DFT results

Task: estimate the SevenNet-0 (machine-learned potential) result for ZnHg3S2Te2 (P3m1) (remark: doubtful: the cell and its end members may not have kept one structure).
Answer: energy of mixing from Zn2STe and Hg2STe in the P3m1 structure 1.818 meV/atom